Calculated properties

Formula & Symmetry & Case & Method & Remark & Result \\
\hline
Cr3Si-type triniobium aluminide & - & Ta substituting for Nb, 1/24 substitution & BEEF-vdW & doubtful: it includes the strain energy of another functional's geometry & ΔE_sub 0.09 eV \\
monoclinic magnesium wolframate & - & Ir substituting for W, 1/8 substitution & r²SCAN+D3(BJ)-ATM & doubtful: it includes the strain energy of another functional's geometry & ΔE_sub 7.41 eV \\
Al3InN10Sc4Y2 & C2/m, monoclinic & - & SevenNet-0 (machine-learned potential) & - & G_Hill 99.39 GPa; Hill Young's modulus EH 255.0 GPa; highest Gamma-point phonon wavenumber of the calculated cell 673.4 1/cm; mixing enthalpy with respect to C2/m YSc2In2N5 and C2/m YSc2Al2N5 -2.110 meV/atom; νH 0.283; vL (polycrystal) 8.088 km/s \\
Pt2NiAg & P4/mmm & - & EAM (force field) & without LO-TO splitting & highest-frequency Γ mode without LO–TO splitting 243 1/cm \\
RaMn2O3 (radium manganese oxide) & C2/m, monoclinic & neutral F interstitial, 36-atom supercell & HSE06 hybrid DFT & - & computed maximum gap around the Fermi energy 2.486 eV; computed energy gap between occupied and unoccupied states 2.486 eV; net spin magnetization integrated over the cell 1 Bohr magnetons; maximum atom-resolved spin moment 4.302 Bohr magnetons \\
intermetallic WCo2Pt & I-4m2, tetragonal & (100) surface plane, 9.1 Å thick film & r2SCAN meta-GGA & - & net spin moment 0.73 μB/atom \\
H2HfTe & R3m, rhombohedral & (11-20) surface plane, 10.6 Å thick film & HSE06 hybrid DFT & - & VBM depth below vacuum 5.14 eV \\
Cu2InAlTe4 (copper indium aluminum telluride) & I-4, tetragonal & (100) surface plane, 6.1 Å thick film & HSE06 hybrid DFT & - & surface energy 0.52 J m-2 \\
ZrAuCu & P-6m2 & (11-20) surface, 6.7 Å film & HSE06 hybrid DFT & - & DOS within ~0.2 eV of EF 0.832 states/eV per atom \\
intermetallic WMo2Al & P4_2/mmc, tetragonal & Re substituting for W, 1/8 substitution & PBEsol+DMFT & - & largest long-lived d-shell local moment in the paramagnetic state 0.104 Bohr magnetons; largest instantaneous d-electron local moment 1.751 Bohr magnetons \\
B7N5P2 & R3m & - & HSE06 hybrid DFT & - & formation energy from the elements -0.57 eV per atom \\
CrGeMn2S6 & R3, rhombohedral & neutral Li interstitial, 30-site supercell, all Δμ = 0 relative to the elemental phases & r2SCAN meta-GGA & - & ΔEf -1.96 eV \\